[r²SCAN] VZr3HfN5 in I4mm, (110) surface, 9.0 Å film (remark: not the ground state): density of states within about 0.2 eV of the Fermi level = 0.255 states/eV per atom, spin polarisation near the Fermi level = 1.15 %, largest spin moment on one atom = 2.043 μB
[PBEsol] SnHf4C2Se in P-6m2, (11-20) surface, 6.7 Å film: density of states within about 0.2 eV of the Fermi level = 0.612 states/eV per atom
[r2SCAN+D3(BJ)] Rh5Ti in Cmmm, (100) surface, 7.6 Å film: density of states within about 0.2 eV of the Fermi level = 1.244 states/eV per atom
[PBEsol+SOC] CuY2Te, film, in (010) orientation,, about 11 Å thick (on the ordered crystal's own axes), with Se for the outermost Te: density of states within about 0.2 eV of the Fermi level = 0.727 states/eV per atom
[HSEsol] Bi3Sr4Ba2O2 in I4/mmm, (100) surface, 7.6 Å film: density of states within about 0.2 eV of the Fermi level = 0.513 states/eV per atom
[HSE06] CuPt4 in I4/m, (101) surface, 9.8 Å film: density of states within about 0.2 eV of the Fermi level = 0.781 states/eV per atom
[optB88-vdW] WRu2Ga in P4/mmm, (110) surface, 8.4 Å film: density of states within about 0.2 eV of the Fermi level = 0.749 states/eV per atom
[r²SCAN] V5Mo2, (100) film, about 9 Å thick ({332} on the underlying cubic axes): density of states within about 0.2 eV of the Fermi level = 1.018 states/eV per atom
[r2SCAN+SOC] ZrAsS in Immm, (100) surface, 7.2 Å film: density of states within about 0.2 eV of the Fermi level = 0.242 states/eV per atom
[HISS] Ga4CoIrSc2 in Amm2, (010) surface, 8.1 Å film: density of states within about 0.2 eV of the Fermi level = 0.426 states/eV per atom
[PBEsol] ThCr2Si2-type TbFe2Ge2 in I4/mmm: density of states within about 0.2 eV of the Fermi level = 1.955 states/eV per atom, spin polarisation near the Fermi level = -73.59 %, largest spin moment on one atom = 5.901 μB
[HSE06] Y2IrSi2 in P4/mbm, (100) surface, 6.4 Å film: density of states within about 0.2 eV of the Fermi level = 0.631 states/eV per atom
[PBEsol] B19′ PdTi: density of states within about 0.2 eV of the Fermi level = 1.077 states/eV per atom, mean Fermi velocity = 2.956 10⁵ m/s
[r²SCAN] TaRu5Si4 in P4/mmm, (101) surface, 8.6 Å film (remark: doubtful): density of states within about 0.2 eV of the Fermi level = 0.438 states/eV per atom
[r²SCAN] Ga2CuTi6 in P-62m, (10-10) surface, 6.3 Å film: density of states within about 0.2 eV of the Fermi level = 1.315 states/eV per atom
[r2SCAN+SOC] PtAg3 in I4/mmm, (100) surface, 8.1 Å film: density of states within about 0.2 eV of the Fermi level = 0.314 states/eV per atom